Calculated properties

Task: estimate the DFT-r2SCAN result for NbBaP₂O₈ (No. 12) (remark: doubtful: a missing or small moment may come from starting with too little spin, or none).
Answer: density of states within about 0.4 eV of the Fermi energy 0.432 states/eV per atom

Task: estimate the SevenNet-0 (machine-learned potential) result for RuV₅ (No. 65) (remark: doubtful: it relaxed to a cell whose proportions differ from the given one's by over 8%; without LO-TO splitting).
Answer: highest phonon wavenumber at q = 0 (without LO–TO splitting) 256 cm⁻¹